[HSE06 hybrid DFT] CoCu2Al4 in C2/m: formation energy per atom = -0.02 eV atom⁻¹
[GAM] SbGa2NAs2 in Imm2: formation energy per atom = 0.20 eV atom⁻¹
[PET-MAD-S 1.6 (machine-learned potential)] ordered Ba0.8Sr0.2Te in R-3m: formation energy per atom = -2.15 eV atom⁻¹
[DFT (PBEsol)] W2Ti3C5 in R-3m: formation energy per atom = -0.54 eV atom⁻¹
[HSE06 hybrid DFT] Sn6S2SeTe3 in C2/m (remark: doubtful: it includes the strain energy of another functional's geometry): formation energy per atom = -0.29 eV atom⁻¹
[HSE06 hybrid DFT] SrCu3Sn4O12 in Im-3 (remark: doubtful: it includes the strain energy of another functional's geometry): formation energy per atom = -1.57 eV atom⁻¹
[DFT (PBEsol)] Cu6Fe2GeS8 in P-4m2 (remark: not the ground state): formation energy per atom = -0.35 eV atom⁻¹
[MACE-MPA-0 (machine-learned potential)] Nb2TiSiC4 in P3m1: formation energy per atom = -0.04 eV atom⁻¹
[r2SCAN meta-GGA] La4PdPS2 in P2/m: formation energy per atom = -1.84 eV atom⁻¹
[r2SCAN meta-GGA] Ir3Te2 in R32: formation energy per atom = 0.15 eV atom⁻¹
[BEEF-vdW] V6WSi in Pm-3: formation energy per atom = -0.20 eV atom⁻¹
[DFT (PBEsol)] TaPd2Ni in I4/mmm: formation energy per atom = -0.44 eV atom⁻¹
[DFT (PBEsol)] MgRuGa in Cmcm: formation energy per atom = -0.23 eV atom⁻¹
[rSCAN] PbPd6Bi in P4/mmm (remark: doubtful: it includes the strain energy of another functional's geometry): formation energy per atom = -0.29 eV atom⁻¹
[SevenNet-l3i5 (machine-learned potential)] ordered CdSn0.5Ge0.5As2 in I-42m: formation energy per atom = -0.11 eV atom⁻¹
[HSE06 hybrid DFT] NaNbS2 in P-6m2: formation energy per atom = -1.38 eV atom⁻¹